crystal & method & remark & log10 of the desorption rate constant in s⁻¹ (200 °C) & log10 of the desorption rate constant in s⁻¹ (300 °C) & log10 of the desorption rate constant in s⁻¹ (400 °C) \\
\hline
PH3 on Al/Rh-terminated RhAl(110) & detailed balance with unit sticking on optB88-vdW//rev-vdW-DF2 & the same calculation in rev-vdW-DF2 missed its lab check on binding energies & 0.3 & 2.9 & 4.7 \\
MoOCl2 adsorbed on Si-terminated tetragonal MoSi2(112) & detailed balance with unit sticking on RPBE//rev-vdW-DF2 & the same calculation in rev-vdW-DF2 missed its lab check on binding energies; some starts fell apart, so it may be short-lived & -7.7 & -3.1 & 0.1 \\